[GGA-PBEsol] cubic Ti3Ir (space group Fm-3m): energy of formation = -0.5 eV per atom
[GW (G0W0 from HSE06)] trigonal In4Ga2P3As3 (space group P3m1), P = 2 GPa: computed band gap = 1.1 eV
[PET-OMat-S (machine-learned potential)] D019 WCo3 (space group P6_3/mmc), -3% [0001] uniaxial strain: energy relative to the unstrained cell = 14.95 meV/atom, uniaxial stress, positive in tension = -14.14 GPa
[HSE06] tetragonal Ga5P4Sb (space group I-4): computed band gap = 2.0 eV
[HLE16] tetragonal Pb4CaTe5 (space group I4/mmm): hole mass (harmonic mean over directions) = 0.254 m_e
[r²SCAN] MnPt5 (space group Cmmm), -2% biaxial strain in the (010) plane: density of states within about 0.2 eV of the Fermi level = 0.733 states/eV per atom, spin polarisation near the Fermi level = 20.57 %, largest spin moment on one atom = 4.144 μB, energy relative to the unstrained cell = 12.26 meV/atom, mean in-plane stress, positive in tension = -6.833 GPa
[PET-OMat-S (machine-learned potential)] Pb2Si3C3 (space group Pm): volume = 17 Å³ per atom
[r2SCAN+SOC] trigonal BaCaAg2Zn2 (space group P-3m1): volume = 25 Å³ per atom
[MACE-MPA-0 (machine-learned potential)] InFeB2O6 (space group R-3), -2% uniaxial strain along [11-20] (remark: not the ground state): lowest optical phonon at the zone centre (negative if imaginary) = 163.9 cm⁻¹
[HSE06] orthorhombic BaCaZnP2 (space group Cmc2_1): computed smallest direct gap = 1.372 eV
[GGA-PBEsol] monoclinic Zr8AgAuIn2 (space group C2/m): lowest optical phonon at the zone centre (negative if imaginary) = 72.83 cm⁻¹
[MACE-MPA-0 (machine-learned potential)] monoclinic Li2ZnSiS2Se2 (space group C2): bulk modulus = 40 GPa
[PET-OMAD-S (machine-learned potential)] CsKH4N2 (space group Pm): lowest optical phonon at the zone centre (negative if imaginary) = -96.56 cm⁻¹
[PET-MAD-S 1.6+D3(BJ) (machine-learned potential)] rhombohedral Be3HgS3Se (space group R3m): lowest optical phonon at the zone centre (negative if imaginary) = 25.50 cm⁻¹
[MS2] trigonal CdSn2Se2Te (space group P3m1), ε_biax = -3% in the (0001) plane: density of states within about 0.2 eV of the Fermi level = 0.073 states/eV per atom
[LDA] rhombohedral Mg3NbSbO8 (space group R3m) (remark: doubtful: it includes the strain energy of another functional's geometry): energy of mixing from Mg3Sb2O8 and Mg3Nb2O8 in the R-3m structure = -0.662 meV/atom